Within rev-vdW-DF2, the band of the O-H stretch of OH bonded to Si (one mode per cell) at the reacting site before the step O-SiMe3* + WF6 → O-WF5* + SiMe3F (earlier: SiMe3(NMe2) binds at O-H and loses NMe2 as HNMe2) on hydroxylated α-cristobalite SiO2(101) (single silanols, 4.9 OH/nm²) (supercell cross-section 1.6 nm²) is found to have a mean length of the stretching bonds of 0.974 Å.